DFT results

Compound, Space group, Functional, Result
PbTe(100)/LuN(100), -, r2SCAN+rVV10 with HSE06 band edges, valence band discontinuity ΔEv (positive if higher in the film) -0.288 eV; conduction band discontinuity ΔEc (positive if higher in the film) -0.967 eV
Ba3P14(011)/WSe2(0001) stack, -, r2SCAN+rVV10, W_sep 0.155 J m-2; shortest interatomic distance across the interface 3.02 Å; interface dipole potential -0.135 eV
"Ba4Sb2O(101)/Si2N2O(100), coincidence cell 2", -, r2SCAN+rVV10 with HSE06 band edges, valence band discontinuity ΔEv (positive if higher in the film) 2.32 eV; conduction band discontinuity ΔEc (positive if higher in the film) -3.38 eV
Nb6FePt, "Pm-3, cubic", r2SCAN+rVV10, net magnetic moment μ 0.0 μB per atom